- hexagonal W3Ta2C5 (space group P-6m2), on the lattice of W3Mo2C5: r²SCAN ρ_ab (phonon-limited, 300 K) 19.58 μΩ cm, phonon-limited resistivity along the c axis at 300 K 108.4 μΩ cm, λ 0.480, average distance an electron travels between collisions at 300 K 4.959 nm
- TiC (space group P6/mmm), on the lattice of TiO: HSE06 calculated energy gap 0.00 eV
- tetragonal AlNb2GaSb2 (space group P-4m2): GGA-PBEsol (remark: without LO-TO splitting) ω_max(Γ) 301 1/cm
- cubic WSe3 (space group Im-3), -2% biaxial strain in the (001) plane: HISS V/N 21.5 Å³/atom